Computed values

## orthorhombic KLiTiO₃ (Cmcm, no. 63)
r2SCAN results
cell volume per atom: 12.5 Å³ per atom

## cubic ordered W₀.₇₅Mo₀.₂₅ (Fm3̄m, no. 225)
r2SCAN results
cell volume per atom: 15.8 Å³ per atom

## TaNb2Si6 (C222)
r2SCAN results
cell volume per atom: 14.5 Å³ per atom

## Zr2Ru3Al (P4/mmm)
r2SCAN results
cell volume per atom: 16.0 Å³ per atom